Formula	Symmetry	System	Method	Remark	Electron affinity [eV]
CaPS3	R-3	sheet, 4 layers	LDA	-	4.30
GaAl4N5(110) surface	I4/m, No. 87	18.3 Å slab	r2SCAN	-	2.36
α-HGaO2(010) surface	-	7.4 Å slab	PBEsol	-	4.12
AgNO3(001) surface	P21212, No. 18	20.4 Å slab	PBEsol	-	4.47
SrSeO4(001) surface	Cmcm, No. 63	11.3 Å slab	HSEsol	-	2.65
AlAsSiS	-	Ga substituting for Al in a sheet, 1 in 12	r2SCAN+D3(BJ)-ATM	doubtful	3.84
Hf3Ti2S4Se6	-	2D sheet	PBEsol	-	5.33
CuHg2InSe4(010) surface	Cm, No. 8	4.2 Å slab	r2SCAN	-	3.90
Sn2TeS6	P-31m, No. 162	2D sheet, 1L nanosheet	rVV10	-	5.26
Ag2HfCl6	-	2D sheet	HSE12	-	3.66
Ge3O4	-	slab cut parallel to the (010) plane, around 12 Å in thickness	optPBE-vdW	-	4.18
cotunnite (PbCl2)	-	(110)-oriented surface, 5.4 Å slab	mTASK	-	1.63